Computed values

- (101) surface of α-cristobalite SiO2 with 4.9 Q³ silanols per nm², reaction Y-O-H* + SiCl4 → Y-O-SiCl3* + HCl (next cycle's ligand exchange; following O-H* + YCp3 → O-Y(C5H5)2* + CpH and then O-Y(C5H5)2* + H2O → O-Y(C5H5)(OH)* + CpH and then O-Y(C5H5)(OH)* + H2O → O-Y(OH)2* + CpH; the grafted Y is bonded to three O and one OH of the surface), 1.63 nm² supercell: r²SCAN+rVV10 (remark: not checked against measurements; a surface group had already gained or lost an atom, unlike in the equation; the starting fragment isn't quite the equation's) adsorption energy E_ads of the reactant (negative = exothermic) -1.13 eV, reaction energy after byproduct desorption, relative to the separated reactants -1.10 eV, energy of the adsorbed products relative to the separated reactants, prior to desorption -1.63 eV, energy of desorption of the volatile reaction product 0.53 eV